DFT results

With PBEsol ΔSCF on r²SCAN+rVV10 geometries, we obtain for a surface Zr atom (bonded to 6 O, and to N of the adsorbate; 1.0 Å below the adsorbate-free surface's top heavy atom) beside the adsorbed product of the step O-H* + O-Hf(NEtMe)3* → (O)2Hf(NEtMe)2* + HNEtMe (earlier: Hf(NEtMe)4 binds at O-H and loses NEtMe as HNEtMe) on surface-hydroxylated m-ZrO$_2$(001) (7.5 OH_br/nm²) (adsorbate coverage of 0.93 per nm²) (remark: its lab check passed, but had no case like this; the product may have lower forms; less sure for a transition metal in a compound) a core-level Zr 3d5/2 binding-energy shift (relative to the substrate's own line) of -0.09 eV.
Calculations on a Zr atom (in a molecule with no bond to the surface; bonded to 4 N) of intact adsorbed Zr(NMe2)4 on Si$_3$N$_4$(0001) (β phase, NH$_2$: 6.0 nm⁻², NH: 6.0 nm⁻²) (adsorbate coverage of 0.67 per nm²) with PBEsol ΔSCF on r²SCAN+rVV10 geometries (remark: not checked against measurements; less sure for a transition metal in a compound) yield a core-level Zr 3d5/2 binding-energy shift (relative to Zr bonded to 4 N in gaseous Zr(NMe2)4) of -0.62 eV.
Calculations on a Zr atom (bonded to 3 N and C, and to 3 Co of the surface) of intact adsorbed ZrCp(NMe2)3 on bare CoSi$_2$(111) slab whose topmost trilayer is Si–Co–Si (adsorbate coverage of 0.91 per nm²) with r²SCAN ΔSCF on r²SCAN+rVV10 geometries (remark: not checked against measurements; partly dissociated, with a bond stretched by over 18%; less sure for a transition metal in a compound) yield a core-level Zr 3d5/2 binding-energy shift (relative to Zr bonded to 3 N and 5 C in gaseous ZrCp(NMe2)3, after adding the adsorbate-free surface's work function) of 0.36 eV, an initial-state part of the Zr 3d5/2 shift (relative to Zr bonded to 3 N and 5 C in gaseous ZrCp(NMe2)3, after adding the adsorbate-free surface's work function) of 2.98 eV and a final-state (screening) part of the Zr 3d5/2 shift (relative to Zr bonded to 3 N and 5 C in gaseous ZrCp(NMe2)3, after adding the adsorbate-free surface's work function) of -2.62 eV.